Calculated properties

LAK on r2SCAN geometries predicts that an O atom (bonded to 2 Ga and 1 Zn at 1.83 to 1.90 Å) in a-InGaZnO (In:Ga:Zn = 1:4:1) (defect-free, quenched sample 1) (remark: such values missed their lab check; a learned potential made the glass; the sign means little, as η is near 1) has a ¹⁷O quadrupolar coupling constant C_Q of -4.58 MHz.

HSE06 on r2SCAN geometries predicts that a Ga atom (bonded to 5 O; 3.43 Å from the defect) at interstitial H (charge -1; as a hydroxyl; nearest metals Zn at 2.4 Å, Zn at 2.5 Å, In at 2.6 Å, Zn at 3.0 Å and Ga at 3.4 Å) in InGaZnO4 with an amorphous structure (remark: such values missed their lab check; a learned potential made the glass; metals trap two of the electrons, and in HSE06 such forms are almost never as stable as charge +1; the sign means little, as η is near 1) has a C_Q (e²qQ/h) of ⁷¹Ga of 9.5 MHz.

PBE0-D3(BJ)//ωB97X-D3(BJ) gives gaseous Ni(CO)3(CNMe) (name: tricarbonyl(methyl isocyanide)nickel) (remark: not checked against measurements; the double hybrid and the other functionals disagree; the ion is at best metastable) an anion VDE of 1.18 eV.

r2SCAN molecular dynamics gives one impact of a neutral 15 eV Ar atom on Si(100)-(2×1) with F-saturated dimers (1 F on each dimer Si) (incident along the normal, aimed at a point 0.1 Å from the highest atom, which is F, on a line that passes 0.11 Å from F 1.5 Å above the top and 0.60 Å from Si at the top, slab at 0 K) (remark: the total energy wasn't well conserved; one trajectory, not a mean) an energy of the most energetic Si recoil in the target of 6.08 eV and an energy of the most energetic F recoil in the target of 6.25 eV.

rev-vdW-DF2 predicts that Ta(HBr)NBr2 adsorbed on N-terminated ε-TaN(10-11) (remark: some starts fell apart, so it may be short-lived) has a net Bader charge of the adsorbate of -0.76 e, a work function change upon adsorption at one adsorbate per 1.12 nm² of -0.88 eV and a highest harmonic vibrational frequency of the adsorbate of 2151 cm-1.

a collision-limit estimate on ωB97M(2)//PBE0-D3(BJ) gives the gas-phase reaction In(iPrCp) → In + iPrCp (remark: not checked against measurements; spin-orbit coupling is treated only roughly) a log10 of an upper bound on the high-pressure rate constant in s⁻¹ at 200 °C of -17.7, a log10 of an upper bound on the high-pressure rate constant in s⁻¹ at 300 °C of -11.6 and a log10 of an upper bound on the high-pressure rate constant in s⁻¹ at 400 °C of -7.4.

r2SCAN-D4//ωB97X-D3(BJ) predicts that the gas-phase ion-pair formation e⁻ + Cu(NEt2) → Cu⁻ + NEt2⁺ (rearranged) + e⁻ (remark: not checked against measurements) has a 0 K thermochemical threshold energy of 6.02 eV.

HSE06+D3(BJ)//r2SCAN+rVV10 gives Au_6/hydroxylated α-Al2O3(0001) with 15.3 μ-OH per nm² (unreacted with the surface) (remark: the same calculation in r2SCAN+rVV10 missed its lab check; a larger cell may hold a lower, longer shape; the flat form isn't level) an energy of the heaped or upright form less the flat-lying form of 0.25 eV.